Calculated properties

Compound; Symmetry; Case; Theory; Remark; Formation energy E_f [eV]
Zn2SeTe; Pmm2; neutral Te-on-Zn antisite (next to 4 Te), 24-atom cell, from the pure elements; r2SCAN; -; 3.4
MgPdCuO4; Imma; neutral magnesium antisite on the palladium site, 28-atom cell, from the pure elements; r2SCAN; -; -4.1
ordered Ga0.875Al0.125P; Pm; neutral missing phosphorus atom (site 4 of 6), 32-atom cell, from the pure elements; r2SCAN+rVV10; doubtful: it includes the strain energy of another functional's geometry; 4.1
Ca5Ag; C2/m; neutral Ca vacancy (12-fold site), 36-atom cell, Ca-rich; PBEsol; -; 1.0
SnGe14C; P3m1; neutral missing carbon atom, 64-atom cell, from the pure elements; PBEsol; -; -2.9
Zn4SSeTe2; R3m; neutral S-on-Te antisite (site 1 of 2), 32-atom cell, from the pure elements; PBEsol; -; -0.8
V5Al2C3; R-3m; neutral missing carbon atom (site 1 of 2), 40-atom cell, from the pure elements; r2SCAN+D3(BJ)-ATM; -; 2.7
Sc2Zn2Sn; P4/mbm; neutral scandium antisite on the zinc site, 30-atom cell, from the pure elements; r2SCAN+SOC; doubtful: it includes the strain energy of another functional's geometry; 1.8
Ge3SSeTe; P1; neutral missing germanium atom (next to 2 S, 3 Se and 1 Te), 36-atom cell, from the pure elements; PBEsol; -; 0.5
Zn2BiSbO6; R-3; neutral missing zinc atom, 40-atom cell, from the pure elements; r2SCAN; -; 4.9
Cd4Hg2SSe5; R3; neutral missing cadmium atom (site 1 of 2), 24-atom cell, from the pure elements; HSE06; doubtful: it includes the strain energy of another functional's geometry; 4.4
PtPd2Ag3; P-3m1; neutral silver antisite on the platinum site, 36-atom cell, from the pure elements; PET-OMat-S (machine-learned potential); -; -0.2
LuCr4Al8; I4/mmm; neutral chromium antisite on the aluminum site (14-fold site), 26-atom cell, from the pure elements; mBEEF; doubtful: it includes the strain energy of another functional's geometry; 0.8
ordered In0.5Ga0.5P; Cm; neutral missing gallium atom (site 2 of 2), 32-atom cell, from the pure elements; MS-PBEl; doubtful: it includes the strain energy of another functional's geometry; 4.5
MgBe2N2; P-3m1; neutral missing nitrogen atom, 45-atom cell, from the pure elements; PET-OMat-S (machine-learned potential); -; 4.8
HfFeRhIn; F-43m; neutral hafnium antisite on the indium site, 32-atom cell, from the pure elements; PBEsol; -; -0.6
La3YGa4; P4/mmm; neutral missing yttrium atom, 32-atom cell, from the pure elements; HSE06; doubtful: it includes the strain energy of another functional's geometry; 2.4
FePtNi2; P4/mmm; neutral missing iron atom, 32-atom cell, from the pure elements; BEEF-vdW; doubtful: it includes the strain energy of another functional's geometry; 1.2
Hf2Nb4CN5; P3m1; neutral missing niobium atom (site 4 of 4), 48-atom cell, from the pure elements; optB88-vdW; doubtful: it includes the strain energy of another functional's geometry; 2.6
Zr5TiN6; C2/m; neutral titanium antisite on the zirconium site (site 3 of 3), 36-atom cell, from the pure elements; PBEsol; -; 0.3
AuCu14Zn; Amm2; neutral nitrogen interstitial, 48-atom cell, from the pure elements; PET-OMAD-S (machine-learned potential); -; 1.4
MgCd2Zn3S6; Cm; neutral Zn vacancy (site 1 of 3), 36-atom cell, from the pure elements; HSE06; doubtful: it includes the strain energy of another functional's geometry; 5.4
Ga6PAs2Sb3; P3m1; neutral antimony antisite on the phosphorus site, 48-atom cell, from the pure elements; MACE-MPA-0 (machine-learned potential); -; 0.3
GaAl7As4Sb4; R3m; neutral gallium antisite on the aluminum site (site 6 of 7), 48-atom cell, from the pure elements; PBEsol; -; 0.0